{"compound": "W2O5", "space_group": "P-3m1", "method": "r²SCAN+U", "formation energy per atom [eV/atom]": -1.96, "experimental value": "W2O5 (phase not stated): formation enthalpy = -1410 kJ/mol (298 K)"}
{"compound": "InZnCuNiCo2Ti2", "space_group": "P4/nmm", "method": "r2SCAN", "formation energy per atom [eV/atom]": -0.29}
{"compound": "Be2VP2O8", "space_group": "P2_1/c", "method": "r²SCAN+U", "formation energy per atom [eV/atom]": -2.69}
{"compound": "WTiInN2", "space_group": "P-3m1", "system": "non-spin-polarized", "method": "r2SCAN", "formation energy per atom [eV/atom]": -0.90}